Compound; Symmetry; System; Functional; Remark; Result
clean TiN(100) surface; -; "MoOCl4 adsorbed on a full inhibitor layer of aniline (bound by aniline → C6H6N* + ½ H2; 4.5 per nm²), less one molecule per cell,, lateral cell area: 1.78 nm²"; transition-state theory on r2SCAN+rVV10; "not checked against measurements; with estimated vibrations"; "activation energy for molecular desorption from the Arrhenius equation at 400 °C 4.14 eV; base-10 logarithm of the Arrhenius A factor for non-dissociative desorption in s⁻¹ at 400 °C 18.9; log10(k_des/s⁻¹) for molecular desorption at 250 °C -21.0; log10(k_des/s⁻¹) for molecular desorption at 400 °C -12.1; log10(k_des/s⁻¹) for molecular desorption at 550 °C -6.4"
atomic H adsorbed on Si/Ti-terminated C54-TiSi2(131) (axes a < b < c); -; -; optB88-vdW//rev-vdW-DF2; the same calculation in rev-vdW-DF2 missed its lab check; formation energy referenced to gas-phase H2 -0.22 eV
HfO2; P21/c; monoclinic baddeleyite phase, a < b < c, β = 100°; r2SCAN; -; "Bader charge of O (on the site beside 3 Hf) -1.30 e; Bader charge of Hf (on the site beside 7 O) 2.66 e; Bader charge of O (on the site beside 4 Hf and 2 O) -1.36 e"
non-polar Pbcn phase of HfO2 with 6.25% of the cations replaced by Lu and 6.25% by Ta; -; zero pressure, one Hf28Lu2Ta2O64 SQS; HSE06 on r2SCAN+rVV10 geometries; not checked against measurements; calculated band gap Eg (counting any defect levels) 5.9 eV
gas-phase conversion of HfF4 to Hf(NH2NH)F3 via protonolysis by N2H4 with release of HF; -; -; r2SCAN-D4//ωB97X-D3(BJ); the same calculation in ωB97M-V missed its lab check on transition metals' reaction enthalpies; enthalpy change of the reaction at 298 K 63.1 kJ mol⁻¹
InGaZnO4 (amorphous, quench rate = 270 K/ps); -; "Zn atom (bonded to 5 O; to 4 O without the defect; 2.45 Å from the defect) at interstitial H (charge -1; as a hydroxyl; nearest metals Zn at 2.4 Å, Zn at 2.4 Å, In at 2.5 Å, Ga at 2.6 Å and In at 2.6 Å)"; r2SCAN; "not checked against measurements; a learned potential made the glass; metals trap two of the electrons, and in HSE06 such forms are almost never as stable as charge +1; without the cell's charged background, about 0.2 eV higher per unit of positive charge; with the core hole its sign may differ"; "initial-state zinc 1s core-electron binding energy minus its mean value in the film without defects -0.40 eV; initial-state contribution to the Zn 1s binding energy shift, referenced to the same atom with no defect present -0.27 eV"
alpha-GaN; -; Fe substituting for Ga adjacent to a Ga vacancy, charge -2, spin 3, about C1 symmetry, nucleus: Fe with 4 N at 1.84 to 2.00 Å, part of the defect and with the most spin; DD-PBE0 on HSE06 geometries; -; atomic spin population (Voronoi partitioning) 4.006 electrons
initially bare MgO(100), after adsorbing 5.7 HF per nm²; -; 1.41 nm² cell; r2SCAN+rVV10; a rebuilt layer, which a real surface needn't reach; "mean q_Bader(O) before modification, lifted surface O bonded to 1 added H atoms -1.74 e; mean Bader charge on the modified surface, lifted O bonded to 1 added H -1.46 e; mean intact O–Mg back-bond length prior to modification for a raised surface O atom that binds 1 added H 2.098 Å; mean interatomic distance r(O–Mg) in the modified structure for intact back bonds of outward-displaced surface O coordinated by 1 added H 2.018 Å"
the reaction Mo(NH3)F6* → Mo(NH2)(HF)F5* on Mo/N-terminated β-Mo2N(001); -; -; optB88-vdW//rev-vdW-DF2; "the same calculation in rev-vdW-DF2 missed its lab check; the program warned about an electronic state; only an estimate, as no saddle converged"; intrinsic activation energy of the surface step, from the adsorbed reactant 1.72 eV
Ta2N; P-31m; F trapped at a vacancy of N, energetically preferred N site, F adjacent to 4 Ta and 2 N, includes forming the vacancy, fluorine uptake from HF giving off H2, removed atom going to pure nitrogen; PBEsol on rescaled r2SCAN geometries; not checked against measurements; "solution energy without ZPE correction 5.39 eV; E_sol incl. r2SCAN ZPE 5.37 eV"
interstitial C at the Σ5 (310)[001] symmetric tilt grain boundary in fluorite NiSi2; -; one solute atom per 0.92 nm²; r2SCAN; "not checked against measurements; the fracture surfaces are metastable; the cut leaves faces that lie above the crystal's plain ones"; "Rice-Wang change in cleavage work per impurity atom (negative when embrittling), impurity at its minimum-energy site on either cleaved surface -0.24 eV; ΔW_sep (solute at its lowest-energy fracture-surface site) -0.04 J m⁻²; fracture-surface segregation energy, lowest over the sites of both surfaces, relative to interstitial solute in bulk NiSi2 (negative = attractive) -2.59 eV"
alpha-quartz SiO2; P3221; Fe substituting for Si, charge 0, spin 2, about C2 symmetry, nucleus: O with 2 Si at 1.61 to 1.62 Å, 3.51 Å from the atom with the most spin, mean of 2 alike; DD-PBE0 on HSE06 geometries; -; "¹⁷O hyperfine coupling (Axx + Ayy + Azz)/3 -0.31 MHz; anisotropic ¹⁷O hyperfine coupling constant b (A∥ = a + 2b) -0.27 MHz; ¹⁷O CQ -5.59 MHz; atomic spin population (Voronoi partitioning) 0.001 electrons"